TASK gives F_i near the a-HfO2/a-InGaZn4O7 interface (1.9 Å into the amorphous InGaZn4O7 from interface 1, bonded to 2 Zn at charge -1) (remark: one site in one model; shallow levels aren't counted; includes a wider rearrangement of the stack; the defect moves or rebonds away from this site) an only stable charge state within the gap of amorphous InGaZn4O7 of -1 e.
r²SCAN predicts that interstitial Zn near the interface of amorphous Al2O3 on amorphous InGaZn4O7 (4.0 Å into the amorphous Al2O3 from interface 1, bonded to 5 O at charge +2) (remark: one site in one model; shallow levels aren't counted) has an only stable charge state within the gap of amorphous InGaZn4O7 of 2 e.